{"compound": "a 6-atom Pd cluster on bare CoSi2(111), ending in a Si-Co-Si trilayer", "system": "lowest form found, unreacted with the surface", "method": "r²SCAN+rVV10", "remark": "this method missed its lab check; a larger cell may hold a lower, longer shape; this method wrongly makes the bulk metal magnetic; the flat form isn't level", "energy per atom relative to the bulk metal [eV]": -0.52}
{"compound": "5-atom Al nanocluster on the (101) face of α-cristobalite SiO2 carrying 2.4 Me3SiO groups/nm² and 2.4 OH groups/nm²", "system": "most stable structure located, not reacted with the substrate", "method": "rev-vdW-DF2", "remark": "the same calculation in r2SCAN+rVV10 missed its lab check; may include a change of the surface itself; an atom lies within the surface; rests on an intact structure that is metastable against reacting with the surface", "energy per atom relative to the bulk metal [eV]": 1.50, "binding energy per atom against free atoms (positive if bound) [eV]": 1.85, "energy to split into adsorbed clusters of 3 and 2 atoms [eV]": 2.69}
{"compound": "6-atom Pd cluster on TiN(111) terminated by a complete F layer at the positions of the next N layer", "system": "most stable structure located, not reacted with the substrate", "method": "r²SCAN+rVV10", "remark": "this method missed its lab check; rests on an intact structure that is metastable against reacting with the surface; this method wrongly makes the bulk metal magnetic; an idealized termination", "energy per atom relative to the bulk metal [eV]": 2.10}
{"compound": "Fe ad-cluster of 2 atoms on Ti(0001)", "system": "most stable structure located, not reacted with the substrate", "method": "DFT (PBEsol)", "remark": "the same calculation in r2SCAN+rVV10 missed its lab check; the program warned about an electronic state; the slab's magnetism may be an artefact; its magnetic state differs between methods", "energy per atom relative to the bulk metal [eV]": 0.44, "binding energy per atom against free atoms (positive if bound) [eV]": 5.22}
{"compound": "a 2-atom Co cluster on bare α-MoO3(010)", "system": "lowest form found, unreacted with the surface", "method": "r²SCAN+rVV10", "remark": "this method missed its lab check; may include a change of the surface itself; an atom lies within the surface; the reference is hcp Co, though this method puts fcc lower", "energy per atom relative to the bulk metal [eV]": 0.92}
{"compound": "adsorbed titanium cluster of 5 atoms on clean monoclinic HfO2(-111)", "system": "most stable structure located, not reacted with the substrate", "method": "r²SCAN+rVV10", "remark": "this method missed its lab check; the flat form isn't level", "energy per atom relative to the bulk metal [eV]": 1.21, "binding energy per atom against free atoms (positive if bound) [eV]": 3.66}
{"compound": "a 4-atom Co cluster on bare Si(100), with buckled dimers (p(2×2))", "system": "lowest form found, unreacted with the surface", "method": "DFT (PBEsol)", "remark": "the same calculation in r2SCAN+rVV10 missed its lab check; an atom lies within the surface; rests on an intact structure that is metastable against reacting with the surface; its magnetic state differs between methods; the flat form isn't level", "energy per atom relative to the bulk metal [eV]": 0.12}
{"compound": "Co_5/h-La2O3(0001) (bare)", "system": "most stable structure located, not reacted with the substrate", "method": "r²SCAN+rVV10", "remark": "this method missed its lab check; the reference is hcp Co, though this method puts fcc lower", "energy per atom relative to the bulk metal [eV]": 1.81}
{"compound": "Pd_2 cluster on monolayer MoTe2", "system": "most stable structure located, not reacted with the substrate", "method": "r²SCAN+rVV10", "remark": "this method missed its lab check; this method wrongly makes the bulk metal magnetic", "energy per atom relative to the bulk metal [eV]": 1.67}
{"compound": "Pd_4 on ML 1T-SnS2", "system": "most stable structure located, not reacted with the substrate", "method": "r²SCAN+rVV10", "remark": "this method missed its lab check; rests on an intact structure that is metastable against reacting with the surface; this method wrongly makes the bulk metal magnetic; the flat form isn't level", "energy per atom relative to the bulk metal [eV]": 1.12}
{"compound": "Pd_5 supported on the 0.5 ML (2×1) phase of O chemisorbed in the threefold hollows of W(110)", "system": "most stable structure located, not reacted with the substrate", "method": "r²SCAN+rVV10", "remark": "this method missed its lab check; a larger cell may hold a lower, longer shape; rests on an intact structure that is metastable against reacting with the surface; this method wrongly makes the bulk metal magnetic; the flat form isn't level", "energy per atom relative to the bulk metal [eV]": 0.49}
{"compound": "Nb_4 cluster on monolayer WS2", "system": "most stable structure located, not reacted with the substrate", "method": "r²SCAN+rVV10", "remark": "this method missed its lab check", "energy per atom relative to the bulk metal [eV]": 2.74, "binding energy per atom against free atoms (positive if bound) [eV]": 4.02, "energy to split into adsorbed clusters of 2 and 2 atoms [eV]": 3.74}
{"compound": "Mo6 cluster adsorbed on clean IrO2(110)", "system": "most stable structure located, not reacted with the substrate", "method": "DFT (PBEsol)", "remark": "the same calculation in r2SCAN+rVV10 missed its lab check; a larger cell may hold a lower, longer shape; rests on an intact structure that is metastable against reacting with the surface; the thin slab distorts", "energy per atom relative to the bulk metal [eV]": 0.92, "binding energy per atom against free atoms (positive if bound) [eV]": 6.20, "energy to split into adsorbed clusters of 4 and 2 atoms [eV]": -0.42, "energy to split into adsorbed clusters of 3 and 3 atoms [eV]": 0.03}
{"compound": "Ta_4 cluster on uncovered β-Si3N4(0001)", "system": "most stable structure located, not reacted with the substrate", "method": "r²SCAN+rVV10", "remark": "this method missed its lab check; an atom lies within the surface; rests on an intact structure that is metastable against reacting with the surface; the surface is metastable, as it has a lower form", "energy per atom relative to the bulk metal [eV]": 0.64, "binding energy per atom against free atoms (positive if bound) [eV]": 7.66, "energy to split into adsorbed clusters of 2 and 2 atoms [eV]": 0.07}